Computed values

r²SCAN predicts that HfSiAs in No. 129 has a reflectance at 450 nm of 49 %, a reflectance at 550 nm of 43 %, a reflectance at 633 nm of 41 % and a reflectance at 650 nm of 41 %.